DFT results

At the r²SCAN level, an added Ta atom in a-Ti₃₅Al₁₅N₅₀ (relaxed from the largest voids, mean over sites) (remark: this method missed its lab check; a learned potential made the glass; single hops understate the barrier to diffusion) shows a barrier of the easiest single hop of 2.20 eV and a solution energy at the easiest hop's saddle (against bulk Ta) of 2.60 eV.